Computed values

a-InGaZnO₄ at a low density of 4.75 g/cm³, Ga atom (bonded to 4 O at 1.85 to 1.88 Å) (the lower in coupling of 2 such), defect-free, quenched sample 6 by r²SCAN with semicore states (remark: such values missed their lab check; a learned potential made the glass) -> ⁷¹Ga quadrupolar coupling constant C_Q 11.1 MHz
amorphous phase of In-Ga-Zn-O with 1:3:2 cation stoichiometry, Ga atom (bonded to 4 O; 2.73 Å from the defect) at interstitial H (charge +1; as a hydroxyl; nearest metals Ga at 2.4 Å, Ga at 2.5 Å, Ga at 2.5 Å, Ga at 2.7 Å and In at 3.2 Å) by LAK on r²SCAN geometries (remark: such values missed their lab check; a learned potential made the glass) -> ⁷¹Ga quadrupolar coupling constant C_Q 18.3 MHz
amorphous In-Ga-Zn oxide (In:Ga:Zn = 10:1:1), Ga atom (bonded to 5 O; 2.38 Å from the defect) at interstitial H (charge -1; as a hydroxyl; nearest metals Zn at 2.3 Å, Ga at 2.4 Å, In at 2.6 Å, In at 2.6 Å and In at 2.9 Å) by LAK on r²SCAN geometries (remark: such values missed their lab check; a learned potential made the glass; it may ionize in a larger cell; metals trap two of the electrons, and in HSE06 such forms are almost never as stable as charge +1; includes a lasting rearrangement of the glass) -> ⁷¹Ga quadrupolar coupling constant C_Q -8.6 MHz
amorphous phase of In-Ga-Zn-O with 4:2:3 cation stoichiometry, Ga atom (bonded to 4 O; 3.99 Å from the defect) at an O vacancy holding two H (charge +2; as one H on metal and a hydroxyl; the missing O was bonded to 3 In; nearest metals In at 2.0 Å, In at 2.2 Å, In at 2.2 Å, Ga at 3.0 Å and Zn at 3.1 Å) by LAK on r²SCAN geometries (remark: such values missed their lab check; a learned potential made the glass) -> ⁷¹Ga quadrupolar coupling constant C_Q 24.2 MHz
amorphous In-Ga-Zn oxide (In:Ga:Zn = 2:1:1), Ga atom (bonded to 4 O; 2.70 Å from the defect) at interstitial H (charge -1; as H on metal; nearest metals Zn at 1.6 Å, In at 2.1 Å, Ga at 2.7 Å, Zn at 2.8 Å and In at 3.2 Å) by HSE06 on r²SCAN geometries (remark: such values missed their lab check; a learned potential made the glass; usually not the lowest form at this charge) -> ⁷¹Ga quadrupolar coupling constant C_Q 14.3 MHz
amorphous form of Ga₂O₃, Ga atom (bonded to 4 O and 1 H; to 5 O without the defect; 2.04 Å from the defect) at an O vacancy holding one H (charge +1; as H on metal; the missing O was bonded to 3 Ga; nearest metals Ga at 1.7 Å, Ga at 2.0 Å, Ga at 2.0 Å, Ga at 2.9 Å and Ga at 3.1 Å) by r2SCAN (remark: such values missed their lab check; a learned potential made the glass) -> ⁷¹Ga quadrupolar coupling constant C_Q 5.6 MHz, EFG tensor asymmetry 0.41
amorphous In-Ga-Zn oxide (In:Ga:Zn = 1:1:2), Ga atom (bonded to 5 O; 3.01 Å from the defect) at interstitial H (charge -1; as H on metal; nearest metals Zn at 1.8 Å, In at 1.9 Å, Zn at 2.9 Å, Ga at 3.0 Å and Zn at 3.2 Å) by r2SCAN (remark: such values missed their lab check; a learned potential made the glass; usually not the lowest form at this charge) -> ⁷¹Ga quadrupolar coupling constant C_Q 24.4 MHz, EFG tensor asymmetry 0.45
amorphous Ga-Zn oxide (Ga:Zn = 1:1), Ga atom (bonded to 4 O; 2.49 Å from the defect) at interstitial H (charge -1; as a hydroxyl; nearest metals Ga at 2.5 Å, Ga at 2.5 Å, Zn at 2.5 Å, Zn at 2.6 Å and Zn at 2.8 Å) by r2SCAN (remark: such values missed their lab check; a learned potential made the glass; metals trap two of the electrons, and in HSE06 such forms are almost never as stable as charge +1) -> ⁷¹Ga quadrupolar coupling constant C_Q 18.5 MHz, EFG tensor asymmetry 0.46
amorphous In-Ga oxide (In:Ga = 1:5), Ga atom (neighbours O at 1.86, 1.89, 1.98 and 2.03 Å; H at 1.69 Å; nearest metal Ga at 2.96 Å; 1.69 Å from the defect) at an O vacancy holding one H (charge +1; as H on metal; the missing O was bonded to 1 In and 3 Ga; nearest metals Ga at 2.0 Å, In at 2.3 Å, Ga at 2.4 Å, Ga at 2.9 Å and In at 3.6 Å) by HSE06 on r²SCAN geometries (remark: such values missed their lab check; a learned potential made the glass) -> ⁷¹Ga quadrupolar coupling constant C_Q -10.1 MHz, EFG tensor asymmetry 0.47
amorphous Ga-Zn oxide (Ga:Zn = 2:1), Ga atom (bonded to 4 O at 1.83 to 1.92 Å) (the lower in coupling of 2 such), defect-free, quenched sample 1 by r2SCAN (remark: such values missed their lab check; a learned potential made the glass) -> ⁷¹Ga quadrupolar coupling constant C_Q 14.1 MHz, EFG tensor asymmetry 0.79
amorphous phase of In-Ga-Zn-O with 2:2:1 cation stoichiometry, Ga atom (bonded to 5 O at 1.93 to 1.96 Å), defect-free, quenched sample 8 by r2SCAN (remark: such values missed their lab check; a learned potential made the glass) -> ⁷¹Ga quadrupolar coupling constant C_Q 20.7 MHz, EFG tensor asymmetry 0.12
amorphous phase of In-Ga-Zn-O with 1:2:1 cation stoichiometry, Ga atom (neighbours O at 1.85, 1.96 and 1.99 Å; H at 1.55 Å; nearest metal Zn at 3.15 Å; 1.55 Å from the defect) at an O vacancy holding one H (charge +1; as H on metal; the missing O was bonded to 3 Ga; nearest metals Ga at 1.7 Å, Ga at 2.7 Å, Zn at 3.2 Å, Ga at 3.3 Å and Zn at 3.5 Å) by r2SCAN (remark: such values missed their lab check; a learned potential made the glass) -> ⁷¹Ga quadrupolar coupling constant C_Q -29.9 MHz, EFG tensor asymmetry 0.88